{"compound": "Mg₂SbN₃", "space_group": "C2/c, No. 15", "method": "r2SCAN", "net moment [μB/atom]": 0.00}